Computed values

Compound	System	Theory	Remark	IR band intensity per simulation cell (sum over both field directions parallel to the surface) [km/mol]
OH-terminated α-cristobalite SiO2(101) with 4.9 single Si-OH groups per nm²	band of the Hf-O stretch of O bonded to C and Hf (mixed with the Hf-C stretch of CH3 bonded to Hf; one mode per cell) at the reacting site after the step O-H* + Hf(MeCp)2Me(OMe) → O-Hf(MeCp)Me(OMe)* + MeCpH, slab model with a cell area of 1.6 nm²	GGA-PBEsol	not checked against measurements; the product may have lower forms; rough, from few k-points	38